DFT results

| Compound | Symmetry | Case | Theory | Result | measured |
|---|---|---|---|---|---|
| Pt$_{3}$In$_{7}$ | Im$\bar{3}$m | - | DFT-r2SCAN | bulk modulus 103 GPa | - |
| Sr2AlNbO6 | Fm-3m | no spin | DFT-r2SCAN | formation energy -3.29 eV/atom | - |
| Y$_{6}$Ag$_{2}$In | Immm | - | DFT-r2SCAN | density 5.62 g/cm³; energy above competing phases 37 meV/atom; cohesive energy 3.93 eV/atom; states at Fermi level 0.91 per eV per atom | - |
| tetragonal double perovskite Sr$_{2}$GaSbO$_{6}$ | - | - | DFT-r2SCAN | density 6.28 g/cm³; energy above competing phases -12 meV/atom; cohesive energy 5.04 eV/atom | density 6.22 g/cm³ (tetragonal) |
| (11$\bar{1}$) TaNb$_{2}$C$_{2}$ surface | C2/c | - | DFT-r2SCAN | surface energy 2.58 J/m2 | - |
| In$_{2}$AlSb$_{3}$ | I$\bar{4}$m2 | - | r²SCAN+rVV10 | magnetic moment 0.00 μB/atom | - |
| WNi$_{6}$Al | P4/mmm | - | DFT-r2SCAN | mean linear thermal expansion at 300 K in the full quasi-harmonic approximation by r2SCAN 10.1 10⁻⁶/K; share of the positive part of the expansion at 300 K that modes with a negative Grüneisen parameter cancel, by r2SCAN 0.00 % | - |
| ScNbGaC | P-6m2 | - | r²SCAN, Reuss's bound at 300 K | Reuss bulk modulus at 300 K by r2SCAN 133.9 GPa | - |
| ZnBeTe2 | P-4m2 | - | DFT-r2SCAN | density 5.35 g/cm³; energy above competing phases 19 meV/atom; cohesive energy 2.95 eV/atom | - |
| Ca$_{2}$BiO$_{2}$(AsO$_{4}$) | Cmc2$_{1}$ | (010) slab | DFT-r2SCAN | surface energy 0.62 J/m2 | - |
| Mn$_{3}$Al$_{5}$ | P4/mmm | - | DFT-r2SCAN | formation energy -0.24 eV/atom | - |
| Mn2FeTaO6 | R3 | - | DFT-r2SCAN | volume 11.1 Å³/atom | - |